1. low-density amorphous InGaZnO4 (4.75 g/cm³), O atom (bonded to 1 In, 1 Ga and 1 Zn; 3.45 Å from the defect) at interstitial H (charge -1; as a hydroxyl; nearest metals Ga at 2.4 Å, Ga at 2.5 Å, Zn at 2.5 Å, Zn at 3.2 Å and In at 3.4 Å): HSE06 on r2SCAN geometries (remark: such values missed their lab check; a learned potential made the glass; metals trap two of the electrons, and in HSE06 such forms are almost never as stable as charge +1; includes a lasting rearrangement of the glass) quadrupole coupling C_Q of ¹⁷O 4.51 MHz
2. amorphous multicomponent oxide with In, Ga and Zn cations in a mole ratio of 1:1:2, O atom (bonded to 1 In, 1 Ga and 1 Zn at 1.84 to 2.17 Å) (the higher in coupling of 2 such), pristine, quenched model 1: r2SCAN (remark: such values missed their lab check; a learned potential made the glass) quadrupole coupling C_Q of ¹⁷O 5.91 MHz, field-gradient asymmetry η 0.73
3. amorphous Ga-Zn-O with Ga:Zn = 5:1, O atom (bonded to 3 Ga; 3.91 Å from the defect) at an O vacancy (charge 0; the missing O was bonded to 3 Ga; nearest metals Ga at 1.6 Å, Ga at 1.6 Å, Ga at 2.3 Å, Ga at 3.3 Å and Ga at 3.7 Å): LAK on r2SCAN geometries (remark: such values missed their lab check; a learned potential made the glass) quadrupole coupling C_Q of ¹⁷O 5.04 MHz
4. amorphous In-Ga-Zn oxide (In:Ga:Zn = 4:1:1), O atom (bonded to 2 In and 2 Ga; 3.69 Å from the defect) at an O vacancy (charge +2; the missing O was bonded to 3 In and 1 Zn; nearest metals Zn at 2.1 Å, In at 2.4 Å, In at 2.7 Å, In at 2.8 Å and Ga at 3.2 Å): r2SCAN (remark: such values missed their lab check; a learned potential made the glass; includes a lasting rearrangement of the glass) quadrupole coupling C_Q of ¹⁷O 3.44 MHz, field-gradient asymmetry η 0.32
5. amorphous In-Ga-Zn oxide (In:Ga:Zn = 2:1:1), O atom (bonded to 2 Ga and 2 Zn; 2.86 Å from the defect) at an O vacancy holding one H (charge +1; as H on metal; the missing O was bonded to 1 Ga and 2 Zn; nearest metals Ga at 1.9 Å, Zn at 2.0 Å, Zn at 2.8 Å, Zn at 3.0 Å and Zn at 3.3 Å): HSE06 on r2SCAN geometries (remark: such values missed their lab check; a learned potential made the glass; the sign means little, as η is near 1) quadrupole coupling C_Q of ¹⁷O 2.37 MHz
6. amorphous multicomponent oxide with In, Ga and Zn cations in a mole ratio of 5:1:3, O atom (bonded to 3 In and 1 Ga at 1.97 to 2.40 Å), pristine, quenched model 4: HSE06 on r2SCAN geometries (remark: such values missed their lab check; a learned potential made the glass) quadrupole coupling C_Q of ¹⁷O -2.64 MHz
7. amorphous multicomponent oxide with In, Ga and Zn cations in a mole ratio of 10:1:1, O atom (bonded to 3 In and 1 Zn; 3.27 Å from the defect) at interstitial H (charge -1; as a hydroxyl; nearest metals Zn at 2.3 Å, Ga at 2.4 Å, In at 2.6 Å, In at 2.6 Å and In at 2.9 Å): HSE06 on r2SCAN geometries (remark: such values missed their lab check; a learned potential made the glass; it may ionize in a larger cell; metals trap two of the electrons, and in HSE06 such forms are almost never as stable as charge +1; includes a lasting rearrangement of the glass) quadrupole coupling C_Q of ¹⁷O 1.77 MHz
8. amorphous In-Ga-Zn oxide (In:Ga:Zn = 4:2:3), O atom (bonded to 1 In and 2 Zn at 1.89 to 2.04 Å), defect-free, quenched sample 2: r2SCAN (remark: such values missed their lab check; a learned potential made the glass) quadrupole coupling C_Q of ¹⁷O 3.92 MHz, field-gradient asymmetry η 0.57
9. amorphous In-Zn-O with In:Zn = 1:1, O atom (bonded to 2 In and 1 Zn; 2.39 Å from the defect) at interstitial H (charge -1; as a hydroxyl; nearest metals Zn at 2.4 Å, Zn at 2.6 Å, Zn at 2.7 Å, Zn at 2.7 Å and Zn at 2.9 Å): HSE06 on r2SCAN geometries (remark: such values missed their lab check; a learned potential made the glass; it may ionize in a larger cell; metals trap two of the electrons, and in HSE06 such forms are almost never as stable as charge +1; includes a lasting rearrangement of the glass) quadrupole coupling C_Q of ¹⁷O 5.55 MHz
10. amorphous In-Ga-O with In:Ga = 1:5, O atom (bonded to 1 In and 2 Ga; 2.39 Å from the defect) at interstitial H (charge -1; as a hydroxyl; nearest metals Ga at 2.4 Å, Ga at 2.4 Å, In at 2.5 Å, In at 2.6 Å and Ga at 3.0 Å): LAK on r2SCAN geometries (remark: such values missed their lab check; a learned potential made the glass; metals trap two of the electrons, and in HSE06 such forms are almost never as stable as charge +1) quadrupole coupling C_Q of ¹⁷O 6.08 MHz
11. amorphous multicomponent oxide with In, Ga and Zn cations in a mole ratio of 3:1:2, O atom (neighbours In at 2.05 Å (which has 5 O), In at 2.08 Å (5 O), In at 2.20 Å (6 O); 2.98 Å from the defect) at an O vacancy (charge +2; the missing O was bonded to 1 In, 1 Ga and 2 Zn; nearest metals Zn at 2.0 Å, Zn at 2.3 Å, In at 2.6 Å, Ga at 2.6 Å and In at 3.3 Å): HSE06 on r2SCAN geometries (remark: such values missed their lab check; a learned potential made the glass) quadrupole coupling C_Q of ¹⁷O -4.64 MHz, field-gradient asymmetry η 0.81
12. amorphous multicomponent oxide with In, Ga and Zn cations in a mole ratio of 1:3:2, O atom (bonded to 2 Ga and 1 Zn; 2.91 Å from the defect) at interstitial H (charge -1; as H on metal; nearest metals Ga at 1.6 Å, Zn at 2.0 Å, Ga at 2.6 Å, Ga at 2.9 Å and Ga at 3.0 Å): r2SCAN (remark: such values missed their lab check; a learned potential made the glass; usually not the lowest form at this charge) quadrupole coupling C_Q of ¹⁷O 5.99 MHz, field-gradient asymmetry η 0.31
13. amorphous multicomponent oxide with In, Ga and Zn cations in a mole ratio of 2:1:2, O atom (bonded to 1 In and 2 Ga at 1.83 to 2.14 Å), pristine, quenched model 3: r2SCAN with semicore states (remark: such values missed their lab check; a learned potential made the glass; the sign means little, as η is near 1) quadrupole coupling C_Q of ¹⁷O 4.83 MHz
14. amorphous In-Zn-O with In:Zn = 2:1, O atom (bonded to 2 In and 2 Zn at 2.00 to 2.16 Å), pristine, quenched model 2: LAK on r2SCAN geometries (remark: such values missed their lab check; a learned potential made the glass) quadrupole coupling C_Q of ¹⁷O -1.87 MHz
15. amorphous In-Ga oxide (In:Ga = 3:1), O atom (bonded to 4 In; 2.70 Å from the defect) at an O vacancy (charge +2; the missing O was bonded to 3 In; nearest metals In at 2.3 Å, In at 2.5 Å, In at 2.6 Å, In at 2.6 Å and Ga at 3.5 Å): r2SCAN (remark: such values missed their lab check; a learned potential made the glass) quadrupole coupling C_Q of ¹⁷O 4.28 MHz, field-gradient asymmetry η 0.38
16. amorphous In-Ga oxide (In:Ga = 2:1), O atom (bonded to 3 In and 1 Ga at 1.83 to 2.49 Å), defect-free, quenched sample 1: LAK on r2SCAN geometries (remark: such values missed their lab check; a learned potential made the glass) quadrupole coupling C_Q of ¹⁷O 3.73 MHz
17. amorphous Ga2O3, O atom (bonded to 3 Ga; 3.34 Å from the defect) at interstitial H (charge -1; as a hydroxyl; nearest metals Ga at 2.6 Å, Ga at 2.6 Å, Ga at 2.8 Å, Ga at 2.8 Å and Ga at 2.9 Å): HSE06 on r2SCAN geometries (remark: such values missed their lab check; a learned potential made the glass; metals trap two of the electrons, and in HSE06 such forms are almost never as stable as charge +1) quadrupole coupling C_Q of ¹⁷O 4.74 MHz
18. amorphous multicomponent oxide with In, Ga and Zn cations in a mole ratio of 1:3:6, O atom (bonded to 3 Zn; 2.57 Å from the defect) at interstitial H (charge -1; as a hydroxyl; nearest metals Zn at 2.4 Å, Zn at 2.4 Å, In at 2.6 Å, Zn at 2.7 Å and Zn at 2.7 Å): r2SCAN (remark: such values missed their lab check; a learned potential made the glass; metals trap two of the electrons, and in HSE06 such forms are almost never as stable as charge +1) quadrupole coupling C_Q of ¹⁷O 3.86 MHz, field-gradient asymmetry η 0.71
19. amorphous multicomponent oxide with In, Ga and Zn cations in a mole ratio of 2:2:1, O atom (bonded to 2 In and 1 Ga; 3.88 Å from the defect) at interstitial H (charge -1; as a hydroxyl; nearest metals Ga at 2.5 Å, In at 2.7 Å, Ga at 3.2 Å, In at 3.2 Å and Ga at 3.5 Å): LAK on r2SCAN geometries (remark: such values missed their lab check; a learned potential made the glass; it may ionize in a larger cell; metals trap two of the electrons, and in HSE06 such forms are almost never as stable as charge +1; includes a lasting rearrangement of the glass; the sign means little, as η is near 1) quadrupole coupling C_Q of ¹⁷O -4.76 MHz
20. amorphous Ga-Zn-O with Ga:Zn = 2:1, O atom (bonded to 2 Ga and 1 Zn; 3.73 Å from the defect) at interstitial H (charge -1; as a hydroxyl; nearest metals Ga at 2.5 Å, Ga at 2.5 Å, Zn at 2.6 Å, Zn at 2.7 Å and Ga at 3.1 Å): LAK on r2SCAN geometries (remark: such values missed their lab check; a learned potential made the glass; metals trap two of the electrons, and in HSE06 such forms are almost never as stable as charge +1; includes a lasting rearrangement of the glass) quadrupole coupling C_Q of ¹⁷O 4.24 MHz
21. amorphous In-Ga-O with In:Ga = 1:1, O atom (bonded to 1 In and 3 Ga; 3.61 Å from the defect) at interstitial H (charge -1; as a hydroxyl; nearest metals In at 2.4 Å, In at 2.5 Å, Ga at 2.8 Å, In at 2.9 Å and In at 3.0 Å): LAK on r2SCAN geometries (remark: such values missed their lab check; a learned potential made the glass; it may ionize in a larger cell; metals trap two of the electrons, and in HSE06 such forms are almost never as stable as charge +1; includes a lasting rearrangement of the glass) quadrupole coupling C_Q of ¹⁷O -2.75 MHz
22. amorphous multicomponent oxide with In, Ga and Zn cations in a mole ratio of 2:1:3, O atom (bonded to 1 In, 1 Ga and 2 Zn at 1.90 to 2.12 Å), pristine, quenched model 2: LAK on r2SCAN geometries (remark: such values missed their lab check; a learned potential made the glass) quadrupole coupling C_Q of ¹⁷O -3.11 MHz
23. amorphous In2O3, O atom (of a hydroxyl; neighbours In at 2.22 Å (which has 4 O), In at 2.28 Å (5 O), In at 2.47 Å (6 O); H at 0.980 Å; 0.98 Å from the defect) at an O vacancy holding two H (charge +2; as one H on metal and a hydroxyl; the missing O was bonded to 4 In; nearest metals In at 2.0 Å, In at 2.1 Å, In at 2.7 Å, In at 2.8 Å and In at 3.8 Å): r2SCAN (remark: such values missed their lab check; a learned potential made the glass) quadrupole coupling C_Q of ¹⁷O -5.11 MHz, field-gradient asymmetry η 0.78
24. amorphous multicomponent oxide with In, Ga and Zn cations in a mole ratio of 5:1:6, O atom (bonded to 3 In and 1 Zn at 2.08 to 2.35 Å), pristine, quenched model 1: r2SCAN with semicore states (remark: such values missed their lab check; a learned potential made the glass) quadrupole coupling C_Q of ¹⁷O 3.44 MHz